hybrid DFT (HSE06) predicts that C(i)× in RuPt4Pd3 in I4/mmm, tetragonal (32-atom cell, from the pure elements) (remark: doubtful: it includes the strain energy of another functional's geometry) has a ΔE_f of 0.78 eV.
vdW-DF3-opt2 predicts that Sc3Zr2N4 in R-3m (remark: doubtful: it includes the strain energy of another functional's geometry) has a formation energy from the elements of -1.90 eV/atom.